crystal  symmetry  functional  remark  result  observed
NO$_3$Cl  P2$_1$2$_1$2$_1$, no. 19  HSE06+D3  -  calculated bandgap energy 5.2 eV  -
perovskite ErCrO$_3$  -  PBE  4f moments left out  maximum magnetic moment on an individual atom 2.25 μ_B; μ$_{0M}$ 0.00 T; energy advantage of parallel spin alignment over the best alternative arrangement -38 meV per magnetic atom  ordered moment 5.2 μB (orthorhombic perovskite, for Er, neutron diffraction)
Fe(OH)Cl  P6$_3$mc, no. 186  r2SCAN+rVV10  -  calculated E$_g$ (direct) 1.07 eV  -
RbRhSb  P4/nmm, no. 129  PBE  -  ΔE$_f$ -0.4 eV per atom  -